Calculations on a 2D sheet of AlGa5Se6 (+0.75% biaxial strain in its plane) with DFT (PBE) yield a lowest zone-center optical phonon frequency (negative if imaginary) of 53.77 cm^-1.

Calculations on ordered GaP0.375As0.625 (No. 3) (-0.75% uniaxial strain along [100]) with HSE06@PBE yield a calculated minimum direct energy gap of 1.763 eV.

With DFT (PBE), we obtain for CGe2PbSi2 (No. 156) a DOS within ~0.2 eV of E_F of 0.304 states/eV per atom, a polycrystalline shear modulus in the Voigt-Reuss-Hill approximation of 15.81 GPa, an E_Hill of 43.37 GPa, an elastic stiffness constant C11 of 119.5 GPa, an elastic stiffness constant C12 of 52.10 GPa and an elastic stiffness constant C13 of 23.76 GPa.

Calculations on ordered Hg0.5Zn0.5Te (No. 160) (+3% biaxial strain in the (0001) plane) with DFT (PBEsol) yield an a-axis lattice constant of 4.580 Å, a unit-cell parameter c of 21.39 Å, a D_calc of 6.682 g cm⁻³, an average nearest-neighbour interatomic distance of 2.703 Å, a shortest Hg–neighbor distance in the first coordination shell of 2.814 Å and a distance from mercury to the furthest atom in its first coordination sphere of 2.817 Å.

With r2SCAN meta-GGA, we obtain for B2 AuY an elastic stiffness constant C44 of 35.34 GPa, a Poisson's ratio (Voigt–Reuss–Hill average) of 0.331, a speed of sound (longitudinal, polycrystalline) of 3.714 km s⁻¹, a speed of sound (shear waves, polycrystal) of 1.868 km s⁻¹ and a Debye temperature from elastic wave velocities of 219.0 K.

Calculations on GeMgO3 ilmenite (on the lattice of MgTiO3) with DFT-LDA yield a polycrystalline shear modulus in the Voigt-Reuss-Hill approximation of 95.41 GPa, an E_Hill of 238.1 GPa, an elastic stiffness constant C11 of 333.7 GPa, an elastic stiffness constant C12 of 117.9 GPa and an elastic stiffness constant C13 of 65.45 GPa.

With DFT-LDA, we obtain for AlIn2N6Sc3 (No. 157) a CBM effective mass of 0.24 m0.

Calculations on LaNi2Sn2 (I4/mmm) with WC yield a DOS within ~0.2 eV of E_F of 0.800 states/eV per atom.